First-principles data

compound, symmetry, functional, hole density-of-states effective mass (HSE06) [m_0]
ordered Cd0.8Zn0.2S, R3m, "HSE06 with spin-orbit coupling where it matters, at 300 K", 1.21
chalcopyrite CdGeP2, I-42d, "HSE06 with spin-orbit coupling where it matters, at 300 K", 0.34